When Cr on Si's site at the perfect 60° dislocation in Si (space group Fd-3m) (Burgers vector 1/2⟨110⟩, line along ⟨110⟩, glide plane (111), core structure: glide set, with a 5/7 ring and its core atoms paired along the line, one defect per 15.4 Å of line) is calculated with r²SCAN, the shortest bond length of Cr at the dislocation core in the 0 charge state is 2.43 Å, the Löwdin charge on Cr at the dislocation core in charge state 0 is 0.72 e, the m_Hirshfeld(Cr) at the dislocation core, q = 0 is 3.50 Bohr magnetons, the separation between the most favourable binding site and the centre of the dislocation core in charge state 0 is 2.4 Å and the excess Voronoi volume of its most stable site in the clean dislocation core, for charge state 0 is -0.3 %.
We ran r²SCAN on an excess Cr atom in non-crystalline Si₃N₄ (total cell charge +1, mean over cells of the lowest-energy site) (remark: this method missed its lab check; a learned potential made the glass; the guest binds to a flaw of the glass in some cells) and found that its nearest-neighbor distance of Cr is 2.01 Å.